{"compound": "Hf2InN", "space_group": "R3m", "method": "DFT-HSE06", "density of states within about 0.2 eV of the Fermi energy [states/eV per atom]": 0.283, "avg. Fermi velocity vF [10⁵ m/s]": 6.084}
{"compound": "SrMgMnPt2", "space_group": "I-4m2", "method": "LDA+SOC", "remark": "not the ground state", "net magnetization [μ_B/atom]": 0.8}